{"compound": "Sn2PtSSe5", "space_group": "P3m1", "system": "external pressure of 4 GPa", "method": "r2SCAN+rVV10", "lowest optical-branch frequency at the BZ center (negative for an imaginary mode) [cm⁻¹]": 32.88}
{"compound": "Ti2RhPtGe2", "space_group": "P-6m2", "method": "r2SCAN", "lowest optical-branch frequency at the BZ center (negative for an imaginary mode) [cm⁻¹]": 65.74}
{"compound": "Rb3BAs2", "space_group": "C2/c", "system": "external pressure of 4.5 GPa", "method": "PBEsol", "lowest optical-branch frequency at the BZ center (negative for an imaginary mode) [cm⁻¹]": 42.02}
{"compound": "LaAu2Zn2", "space_group": "I4/mmm", "system": "+1.5% strain applied along the [001] axis", "method": "r2SCAN", "lowest optical-branch frequency at the BZ center (negative for an imaginary mode) [cm⁻¹]": 53.30}
{"compound": "Cu2Co2PtNi", "space_group": "P4/mmm", "method": "PBEsol", "lowest optical-branch frequency at the BZ center (negative for an imaginary mode) [cm⁻¹]": 88.91}
{"compound": "dimanganese boride", "space_group": "I4/mcm", "system": "+2% (100) biaxial strain", "method": "HSE06", "lowest optical-branch frequency at the BZ center (negative for an imaginary mode) [cm⁻¹]": -139.8}
{"compound": "NbCoMo4", "space_group": "Cmm2", "system": "lattice parameters set to NbWMo4 values", "method": "PBEsol", "lowest optical-branch frequency at the BZ center (negative for an imaginary mode) [cm⁻¹]": -76.43}
{"compound": "CuInTe2", "space_group": "R3m", "method": "MACE-MPA-0 (machine-learned potential)", "lowest optical-branch frequency at the BZ center (negative for an imaginary mode) [cm⁻¹]": 35.87}
{"compound": "Sc2AgGa", "space_group": "Fm-3m", "method": "r2SCAN", "lowest optical-branch frequency at the BZ center (negative for an imaginary mode) [cm⁻¹]": 86.71}
{"compound": "Rh3PtAl4", "space_group": "Pmmm", "system": "external pressure of 6 GPa", "method": "PBEsol", "lowest optical-branch frequency at the BZ center (negative for an imaginary mode) [cm⁻¹]": 102.3}
{"compound": "CdI2-type silicon disulfide", "system": "-1.5% (0001) biaxial strain", "method": "HSE06+D3", "lowest optical-branch frequency at the BZ center (negative for an imaginary mode) [cm⁻¹]": 245.2}
{"compound": "NaBiHf2O6", "space_group": "R3", "system": "+2% strain applied along the [11-20] axis", "method": "PBEsol", "lowest optical-branch frequency at the BZ center (negative for an imaginary mode) [cm⁻¹]": 97.73, "mean electronic dielectric constant ε∞": 5.086, "isotropically averaged refractive index n(λ → ∞)": 2.255}
{"compound": "Mg2CuN2", "space_group": "C2/m", "method": "r2SCAN", "lowest optical-branch frequency at the BZ center (negative for an imaginary mode) [cm⁻¹]": 120.9}
{"compound": "Mg2SnSiAs4", "space_group": "I-4", "method": "BEEF-vdW", "lowest optical-branch frequency at the BZ center (negative for an imaginary mode) [cm⁻¹]": 69.74}
{"compound": "CoPdNi2", "space_group": "R3m", "system": "+2.4% biaxial strain in the (0001) plane", "method": "EAM (force field)", "lowest optical-branch frequency at the BZ center (negative for an imaginary mode) [cm⁻¹]": 72.81}
{"compound": "KInSTe", "space_group": "Cc", "system": "on the lattice of AgInSTe", "method": "MACE-MPA-0 (machine-learned potential)", "lowest optical-branch frequency at the BZ center (negative for an imaginary mode) [cm⁻¹]": 44.32}
{"compound": "HfNbCu", "space_group": "P4/nmm", "method": "PET-OMat-S (machine-learned potential)", "lowest optical-branch frequency at the BZ center (negative for an imaginary mode) [cm⁻¹]": 58.03}
{"compound": "MgAuAs", "space_group": "P6_3mc", "method": "PET-OMAD-S (machine-learned potential)", "lowest optical-branch frequency at the BZ center (negative for an imaginary mode) [cm⁻¹]": 47.01}
{"compound": "Yb6NbO12", "space_group": "R-3", "method": "MACE-MPA-0 (machine-learned potential)", "lowest optical-branch frequency at the BZ center (negative for an imaginary mode) [cm⁻¹]": 69.05}
{"compound": "NbRh", "space_group": "P4/mmm", "system": "[100], [001] shear strain component = +1.2%", "method": "r2SCAN", "lowest optical-branch frequency at the BZ center (negative for an imaginary mode) [cm⁻¹]": 152.5}
{"compound": "Rb2TeBr4", "space_group": "I4/mmm", "system": "lattice parameters set to Rb2SeBr4 values", "method": "PBEsol", "lowest optical-branch frequency at the BZ center (negative for an imaginary mode) [cm⁻¹]": 22.12}
{"compound": "Cs2TeBr4I2", "space_group": "I4/mmm", "method": "PBEsol", "lowest optical-branch frequency at the BZ center (negative for an imaginary mode) [cm⁻¹]": 14.78}
{"compound": "Au6LiAg", "space_group": "Cmmm", "method": "r2SCAN", "lowest optical-branch frequency at the BZ center (negative for an imaginary mode) [cm⁻¹]": 50.49}
{"compound": "SrNiPtZn2", "space_group": "Cmcm", "method": "PBEsol", "lowest optical-branch frequency at the BZ center (negative for an imaginary mode) [cm⁻¹]": 48.90}
{"compound": "SrYAgS3", "space_group": "Cmcm", "method": "PET-OMat-S (machine-learned potential)", "lowest optical-branch frequency at the BZ center (negative for an imaginary mode) [cm⁻¹]": 42.91}
{"compound": "Ge2Si2C", "space_group": "R3m", "system": "-1.2% (0001) biaxial strain", "method": "PBEsol", "lowest optical-branch frequency at the BZ center (negative for an imaginary mode) [cm⁻¹]": 39.59}
{"compound": "Ta2SiC", "space_group": "Immm", "method": "HSE06", "lowest optical-branch frequency at the BZ center (negative for an imaginary mode) [cm⁻¹]": 91.70}
{"compound": "CsMg4PAs2", "space_group": "P4/mmm", "system": "external pressure of 1.5 GPa", "method": "vdW-DF-cx", "lowest optical-branch frequency at the BZ center (negative for an imaginary mode) [cm⁻¹]": 63.18}
{"compound": "RaCaPd2O6", "space_group": "P3m1", "method": "r2SCAN", "lowest optical-branch frequency at the BZ center (negative for an imaginary mode) [cm⁻¹]": -105.4, "mean electronic dielectric constant ε∞": 5.141, "isotropically averaged refractive index n(λ → ∞)": 2.267}
{"compound": "Sc2NiAs", "space_group": "Amm2", "system": "-2% (001) biaxial strain", "method": "PET-OMat-S (machine-learned potential)", "lowest optical-branch frequency at the BZ center (negative for an imaginary mode) [cm⁻¹]": 129.9}
{"compound": "OsRuFe2P8", "space_group": "C2/m", "method": "r2SCAN", "lowest optical-branch frequency at the BZ center (negative for an imaginary mode) [cm⁻¹]": 129.2}
{"compound": "SnSe2", "space_group": "R-3m", "method": "vdW-DF-cx", "lowest optical-branch frequency at the BZ center (negative for an imaginary mode) [cm⁻¹]": 103.4}